Computed values

## Ga2NTi3 in P4132, no. 213
r²SCAN+rVV10 results
DOS near E_F (about ±0.4 eV): 0.681 states/eV per atom

## Ag2FePd9 in P4/mmm, no. 123, neutral Pd on the Ag site, 24 atoms/cell
DFT-PBEsol results
DOS near E_F (about ±0.4 eV): 1.067 states/eV per atom
spin polarization near E_F: -16.66 %
total spin moment per cell: 10.08 μB
maximum site-projected spin moment: 3.346 μB

## FeMnSi2 in Fm-3m, no. 225, Ni replacing Mn, substituted fraction x = 1/8
DFT-HSE06 results
DOS near E_F (about ±0.4 eV): 0.217 states/eV per atom

## Mg4As3 in I-43d, Ag substituting for Mg, 1 in 16
r²SCAN+rVV10 results
DOS near E_F (about ±0.4 eV): 0.081 states/eV per atom